DFT results

decomposition of SiHCl₃* to SiHCl₂* + Cl* on Co/Si-terminated CoSi(100) preloaded with 8.5 Cl/nm², slab area 1.17 × 10⁻¹⁴ cm² per cell by r2SCAN+rVV10//rev-vdW-DF2 (remark: the same calculation in rev-vdW-DF2 missed its lab check on clean surfaces' barriers; the surface itself rearranges; the layer rearranges into a higher form than its reference, and a lower one may exist; the energy of spin polarization is rev-vdW-DF2's; the saddle has no imaginary mode on a rigid slab; the slab's lower magnetic state isn't used) => reverse activation barrier from the separately adsorbed products 0.43 eV
Al₂Pt (space group Fm3̄m, cubic), CaF2 structure, [111] tensile test at a constant negative hydrostatic pressure of magnitude 2 GPa, other stresses relaxed, stress and strain zeroed at that pressure by r2SCAN meta-GGA (remark: past the first instability in r2SCAN) => distance between the Pt-Al neighbours that the load stretches most (at 32.5% tensile strain) 3.299 Å, distance between the Pt-Al neighbours that the load stretches most (at 35% tensile strain) 3.388 Å
fluorinated anatase TiO2(101), with 5.2 terminal F and 5.2 bridging F per nm², after adsorbing 3.4 HF per nm², reaction HF(g) → HF(surface, split or whole), periodic surface cell, 1.16 nm² in area by r2SCAN+rVV10 (remark: not checked against measurements; a rebuilt layer, which a real surface needn't reach) => mean reaction energy (from zero up to this coverage) -0.81 eV, mean reaction energy (from 1.7 per nm² up to this coverage) -1.02 eV
amorphous Ga-Zn mixed oxide with a molar Ga-to-Zn ratio of 1:5, metal atom (of those within 4 Å) whose 1s level changes most at interstitial H (charge +1) by LAK on r2SCAN geometries (remark: such values missed their lab check; a learned potential made the glass; some sites include a lasting rearrangement of the glass) => size of the quadrupole coupling C_Q of ⁷¹Ga (highest of 6 sites where that is Ga) 23.7 MHz, scatter (1σ) of the size of the quadrupole coupling C_Q of ⁷¹Ga (over 6 sites where that is Ga) 3.2 MHz
Au diffusion along the coincidence interface of Rh(111) with Al-terminated α-Al2O3(0001), matched at 3:1 surface cells, rotated by 30°, Al2O3 strained by -2.2% and -2.2% by RPBE (remark: the same calculation in r2SCAN missed its lab check; an idealized interface; the cell's two interfaces act on each other across the thin layer) => segregation energy from its most stable site in bulk Rh (negative if bound) -0.29 eV
Sr-Sn codoped zincblende AlN with 8.33% and 8.33% of the cations replaced, respectively, no applied stress, one SQS realization with cell contents Al₄₀Sr₄Sn₄N₄₈ by HSE06 on r2SCAN+rVV10 geometries (remark: not checked against measurements) => energy relative to the wurtzite phase 34.5 meV per formula unit
bare Cu(100), one impact of a neutral 25 eV Ar atom, incident along the normal, aimed at a point 0.1 Å from the highest Cu atom, on a line that passes 0.10 Å from Cu at the top and 1.69 Å from Cu 1.8 Å below the top, slab at 0 K by r2SCAN molecular dynamics (remark: one trajectory, not a mean) => kinetic energy of the reflected Ar 3.02 eV, share of its energy that the reflected Ar keeps 12.1 %, exit angle of the reflected Ar (from the normal) 16 degrees, scattering angle of the reflected Ar (from its incident direction) 164 degrees
loss of one H atom from adsorbed C₂H₆ to the Rh(100) surface, leaving C₂H₅* and H* by RPBE//rev-vdW-DF2 => energy of the transition state relative to the gas-phase reactant 0.91 eV
bare α-Al2O3(0001), surface O atom (bonded to 2 Al, and to C of the adsorbate; 0.4 Å above the adsorbate-free surface's top heavy atom) beside intact adsorbed dicobalt hexacarbonyl tert-butylacetylene, coverage 0.73 per nm² by r2SCAN+rVV10 (remark: a bond of the surface opens) => shortest bond length O-Al 1.85 Å, longest bond length O-Al 2.08 Å, bond length O-C (to the adsorbate) 1.36 Å
bare Nb(110) surface, ordered monolayer of the amine C12H27N (R-NH2 → RNH2*, R = dodecyl), molecules packed at 3.72 per nm², 2 to a cell by optB88-vdW on rev-vdW-DF2 geometries (remark: not checked against measurements) => reaction energy per molecule (from the uncoated surface and the gas, negative if favourable) -2.31 eV
wurtzite AlN (space group P6₃mc, hexagonal), Sc_Al–Hᵢ center, total magnetic moment 0 μB for q = +1 and 1 μB for q = 0, metastable configuration at q = +1 by DD-r2SCAN (remark: one charge is never the lowest (negative U); the carrier moves to other atoms on the way, and a lower barrier may exist; one vibration describes it poorly; such barriers missed their lab check, and real ones can be far lower) => classical capture barrier from the configuration-coordinate curves (electron capture at charge +1) 0.62 eV
amorphous indium gallium zinc oxide with an atomic ratio of In:Ga:Zn = 1:1:4, O atom (bonded to 1 In and 2 Zn at 1.92 to 2.05 Å), pristine, quenched model 6 by LAK on r2SCAN geometries (remark: such values missed their lab check; a learned potential made the glass; the sign means little, as η is near 1) => quadrupole coupling C_Q of ¹⁷O -4.35 MHz
SiO₂(101) (α-cristobalite, 4.9 single silanols/nm²), band of the symmetric Si-C stretch of CH3 bonded to Si (mixed with the symmetric Si-O stretch of O bonded to two Si; one mode per cell) at the reacting site before the step O-SiMe3* + AlMe2(OiPr) → O-AlMe(OiPr)* + SiMe4 (earlier: SiMe3(NMe2) binds at O-H and loses NMe2 as HNMe2), computational cell 1.6 nm² in area by r2SCAN+rVV10 (remark: less sure, as it couples to atoms that were held) => share of the named motion in the band 72 %
N₂ adsorbed on the hydroxylated monoclinic HfO₂ (001) surface (7.6 bridging OH/nm²), molecular adsorbate, areal density 0.95 nm⁻² by r2SCAN+rVV10 (remark: not checked against measurements) => adsorption energy (negative if bound) -0.25 eV
bare, unpassivated (110) RuAl, C atom (in C12H13Ru; bonded to H and 2 C, and to Ru of the surface; one of 2 alike) of reacted (benzene)(1,3-cyclohexadiene)ruthenium (split into C12H13Ru (on Al and Ru) and H (on Ru)), at a coverage of 1.00/nm² by PBEsol ΔSCF on r2SCAN+rVV10 geometries (remark: not checked against measurements; other products may be lower) => core-level C 1s binding-energy shift (relative to C bonded to H, 2 C and Ru in gaseous Ru(C6H6)(chd), a mean over 6 such atoms, after adding the adsorbate-free surface's work function) -1.26 eV
gaseous Co(CO)2(NO)(NMe3), name: dicarbonyl(nitrosyl)(trimethylamine)cobalt by B2GP-PLYP-D3(BJ)//ωB97X-D3(BJ) (remark: not checked against measurements) => adiabatic ionization energy 7.38 eV, adiabatic electron affinity (the anion is in loosely held pieces) 0.19 eV, anion vertical detachment energy (the anion is in loosely held pieces) 1.20 eV
Al substituting for Rh at the Σ3 (111)[1-10] symmetric tilt grain boundary in CsCl-type RhAl, one antisite atom per 0.61 nm² by r2SCAN meta-GGA (remark: not checked against measurements; the fracture surfaces are metastable) => Rice-Wang change in the work of separation per antisite atom (negative if embrittling) (antisite atom at its most stable site on either fracture surface) -1.13 eV, change in the work of separation per area (antisite atom at its most stable site on either fracture surface) -0.29 J/m²
Co(0001) with 1.2×10¹⁴ F/cm² on its terrace, etch step *CoF + *F → CoF2(g) (the Co is an adatom, and takes F from the terrace), periodic surface cell, 0.84 nm² in area by rev-vdW-DF2//r2SCAN+rVV10 (remark: not checked against measurements; the initial surface has a lower form; the open-shell product is less sure) => reaction energy (to the separated products) 2.57 eV
Al(C2H5)2(acac) adsorbed on Al-terminated Ni2Al3(10-11), acac: acetylacetonate by r2SCAN+rVV10//rev-vdW-DF2 (remark: the same calculation in rev-vdW-DF2 missed its lab check on binding energies) => harmonic free energy of adsorption at 10 Pa (200 °C) -1.41 eV, harmonic free energy of adsorption at 10 Pa (300 °C) -1.08 eV, harmonic free energy of adsorption at 10 Pa (400 °C) -0.75 eV
perovskite BaZrO₃ with 1 Zr replaced by Ta and 1 O by N in a supercell of 8 formula units, lowest-energy configuration found, zero stress, space group P4, pseudocubic axes with a ≤ b ≤ c by GGA-PBEsol (remark: not checked against measurements; includes local shifts around the defects) => mean polar displacement of Zr along a 0.000 Å, mean polar displacement of Zr along b 0.000 Å, mean polar displacement of Zr along c 0.014 Å, ionic polarization from formal charges 4.0 μC/cm²
SZn (space group P6₃mc, hexagonal), wurtzite phase, under uniaxial tensile stress in the [101̄0] direction by RPBE (remark: the same calculation in r2SCAN missed its lab check) => ideal tensile strength (first peak of the true stress) 8.30 GPa
NTa (space group P6̄m2, hexagonal), Mn_Ta, chemical potentials bounded by the elemental phases or spontaneous vacancy formation, competing compounds not considered by r2SCAN meta-GGA (remark: not checked against measurements) => solution energy (Ta-rich, Mn from bulk Mn) 1.97 eV, solution energy (N-rich, Mn from bulk Mn) -0.68 eV
bixbyite In₂O₃, Al_In–Mo_In center, charge +3, C1 symmetry, local vibrational mode: the highest of 3 found about its light atoms, mostly of atoms other than the defect's Al by RPBE at r2SCAN's lattice (remark: its lab check passed, but had no case like this; the structure may be metastable in r2SCAN; further local modes may be missing; may lie within the host's longitudinal optical band) => harmonic wavenumber 625 cm-1
Al(Me-amd)(CH3)2 adsorbed on Al/Cu-terminated η2-CuAl(001) (axes b < c < a), Me-amd: N,N'-dimethylacetamidinate by detailed balance with unit sticking on optB88-vdW//rev-vdW-DF2 (remark: the same calculation in rev-vdW-DF2 missed its lab check on binding energies) => log10 of the desorption rate constant in s⁻¹ (200 °C) -0.8, log10 of the desorption rate constant in s⁻¹ (300 °C) 3.1, log10 of the desorption rate constant in s⁻¹ (400 °C) 5.8
single P atom on a freestanding 1H-WS₂ monolayer with one S vacancy in the top surface, site reached on approach from above by rev-vdW-DF2 on r2SCAN+rVV10 geometries => net spin moment 1 μB
amorphous In-Zn mixed oxide with a molar In-to-Zn ratio of 1:3, O atom (of a hydroxyl; neighbours Zn at 2.06 Å (which has 4 O), In at 2.16 Å (5 O), In at 2.30 Å (6 O); H at 1.019 Å; 1.02 Å from the defect) at interstitial H (charge +1; as a hydroxyl; nearest metals Zn at 2.3 Å, Zn at 2.4 Å, In at 2.6 Å, In at 2.8 Å and In at 2.9 Å), spectral broadening 1 eV, measured ZnO peak used as the energy calibration standard by r2SCAN with half a core hole (remark: not checked against measurements; a learned potential made the glass) => peak cross-section of the O K-edge absorption (1st of 2 peaks) 0.82 Mb, peak cross-section of the O K-edge absorption (2nd of 2 peaks) 1.43 Mb
interstitial H near the GeO₂/Ge(001) interface, 0.1 Å into the Ge from interface 2, bonded to 1 O at charge +1, bonded to 1 O at charge -1 by r2SCAN meta-GGA (remark: one site in one model; shallow levels aren't counted) => stable charge across the gap of Ge 1 e
the reaction CH2CHC* → CHCHC* + H* on Ir(100) by r2SCAN+rVV10//rev-vdW-DF2 (remark: the same calculation in rev-vdW-DF2 missed its lab check) => activation barrier from the adsorbed reactant 0.51 eV
an intermediate of the gas-phase ligand exchange ScBr3 + Ga(CH3)3 → Sc(CH3)Br2 + Ga(CH3)2Br, singlet, with both the old and the new bonds by ωB97X-D3(BJ) => Sc-Br distance (bond that the reaction breaks) 2.51 Å, Sc-Br Mayer bond order (bond that the reaction breaks) 0.81, Ga-C distance (bond that the reaction breaks) 2.12 Å, Ga-C Mayer bond order (bond that the reaction breaks) 0.57, Sc-C distance (bond that the reaction forms) 2.26 Å, Sc-C Mayer bond order (bond that the reaction forms) 0.63
bare C54-TiSi2(001), C atom (bonded to 3 H and C; one of 6 alike) of intact adsorbed Ti(OiPr)4, coverage 0.64 per nm² by RPBE ΔSCF on r2SCAN+rVV10 geometries (remark: its lab check passed, but had no case like this; the thin slab distorts; the surface is metastable, as it has a lower form; the hole is probably overscreened in this small cell; a charge-transfer final state, so the main line may lie higher) => core-level C 1s binding energy (from the Fermi level, calibrated to one measured line) 285.34 eV
YAG (Y3Al5O12) (space group Ia-3d), Ce on Al's site, on the 16a site with 6 O neighbours at a mean 1.92 Å by DD-RSH-CAM (remark: the carriers may be the host's own; a charge may not be stable; not checked against measurements) => lowest stable charge -1 e
SiTi (space group Pnma, orthorhombic), indium diffusing interstitially, cell edges ordered b < c < a by RPBE on r2SCAN geometries (remark: not checked against measurements) => migration barrier (along [100]) 2.05 eV, migration barrier (in all three dimensions) 2.65 eV, solution energy at the highest saddle (against bulk In) 7.73 eV, energy of the true interstitial above the lowest form, where it takes a host atom's site 1.79 eV, migration barrier as a true interstitial, never resting on a host atom's site 0.85 eV